First-principles data

[r²SCAN+rVV10] surface-chlorinated monoclinic HfO2(-111) (Cl coverage: 9.2 atoms/nm²), ligand transfer Cl* + Zn(C2H5)2 → C2H5* + ZnCl(C2H5), which hands C2H5 to a top Hf atom (originally bonded to 4 O and 3 Cl), 1.31 nm² cell (remark: this method missed its lab check on barriers; a lower path may exist; includes the strain of a crowded layer; the products lie above the transition state; the saddle covers only part of the step): activation barrier (from the adsorbed state) = 1.06 eV, transition-state energy (relative to the separated reactants) = 0.52 eV
[r²SCAN+rVV10] AlN(10-10) with each surface Al terminated by one F and each surface N by one H, etch step *AlF + HF(g) → *AlF-F + H (on 1 N) (HF splitting its H-F bond), 0.93 nm² cell (remark: not checked against measurements; a higher saddle may lie on the way; the saddle covers only a later part of the step): activation barrier (from the adsorbed state) = 1.59 eV, transition-state energy (relative to the separated reactants) = 1.02 eV
[r²SCAN+rVV10] otherwise H-saturated Ge(001)(2×1), reaction B(CH3)3(g) → B(CH3)2* + CH3* (dissociative adsorption) at the two atoms of one dimer (bare Ge and bare Ge), 2.56 nm² cell (remark: this method missed its lab check on barriers): activation barrier (from the adsorbed state) = 0.35 eV, transition-state energy (relative to the separated reactants) = -0.06 eV, reverse barrier = 1.34 eV, overall barrier (largest rise from any state to a later one) = 0.35 eV
[r²SCAN+rVV10] dehydrated amorphous SiO2 with 1.4 free OH groups per nm² and strained, exposed Si atoms, reaction O-H* + SnCl4 → O-SnCl3* + HCl, 1.45 nm² cell (remark: this method missed its lab check on barriers; one patch of a glass that a learned potential made; the slab has a lower form): activation barrier (from the adsorbed state) = 1.02 eV, transition-state energy (relative to the separated reactants) = 0.13 eV